{"compound": "Al2O3(0001) (α phase, clean surface)", "system": "surface Al atom (bonded to 3 O, and to O of the adsorbate; 0.3 Å above the adsorbate-free surface's top heavy atom) beside intact adsorbed EtCOOH, coverage = 0.73/nm2", "method": "HSE06 ΔSCF on r²SCAN+rVV10 geometries", "remark": "its calibration, in a metal, may not carry over; at best metastable, as a reacted form is lower", "Al 2p3/2 XPS binding energy referred to the vacuum level of the surface before adsorption and calibrated to a single measured peak [eV]": 78.50}